{"formula": "tantalum(IV) carbide", "sg": "Fm-3m", "case": "in shear on (001) along [110], other stresses relaxed", "xc": "r²SCAN", "remark": "past the first instability in r2SCAN", "minimum Ta–C distance at maximum stress among atoms that are neighbors in the unstrained crystal [Å]": 2.21, "length of the longest original Ta–C bond at the stress maximum [Å]": 2.38}